Task: estimate the SevenNet-l3i5 (machine-learned potential) result for a sheet of Sb2Ge3O9 (uniaxial strain of +1.5% in the sheet plane, transverse to the shortest primitive vector, no Poisson relaxation).
Answer: E_strained − E_unstrained 0.447 meV atom⁻¹ and uniaxial stress (tension positive) 0.291 N/m

Task: estimate the PBE+D3(BJ) result for In2S3 (R-3m) (-1.5% biaxial strain in the (0001) plane).
Answer: E_strained − E_unstrained 4.594 meV atom⁻¹ and mean in-plane stress (negative in compression) -2.214 GPa